indium zinc oxide (amorphous, 1 In per 3 Zn), Zn atom (bonded to 4 O; 3.61 Å from the defect) at interstitial H (charge +1; as a hydroxyl; nearest metals Zn at 2.4 Å, Zn at 2.4 Å, Zn at 2.6 Å, In at 2.6 Å and In at 2.9 Å) by LAK on r²SCAN geometries (remark: such values missed their lab check; a learned potential made the glass) => quadrupole coupling C_Q of ⁶⁷Zn 23.8 MHz